Computed values

lithium manganese(III) oxide (P-1), (001) in-plane biaxial strain of -3%
functional: DFT-PBE
longest Li bond length in the first coordination shell: 2.255 angstrom
strain along the (001) plane normal: 1.446 %

AgLiGeS3 (P21), (001) in-plane biaxial strain of +1%
functional: DFT-PBE
longest Li bond length in the first coordination shell: 2.541 angstrom
strain along the (001) plane normal: -0.909 %

ordered Na0.5Li0.5C (C2/c), (001) in-plane biaxial strain of -0.75%
functional: DFT-PBE
longest Li bond length in the first coordination shell: 2.406 angstrom
strain along the (001) plane normal: 0.717 %

LiHfZr2 (Pmm2)
functional: DFT-PBEsol
longest Li bond length in the first coordination shell: 3.213 angstrom